HSE06 run on TaMoS₂Se₂, two-dimensional crystal, +1% uniaxial strain along a shortest lattice vector finished: electronic DOS in a window of about ±0.2 eV centered on the Fermi energy = 0.259 states/eV per atom, strain energy = 1.643 meV per atom, 2D uniaxial stress σ (positive in tension) = 1.242 N/m
PBEsol run on V₃InN [Pm3̄m, No. 221] finished: electronic DOS in a window of about ±0.2 eV centered on the Fermi energy = 1.477 states/eV per atom